We ran r2SCAN, at 300 K with vibrations on Cr₄SiSe₈ (F-43m, no. 216) and found that its volume at 300 K with vibrations by r2SCAN is 21.96 Å³ per atom.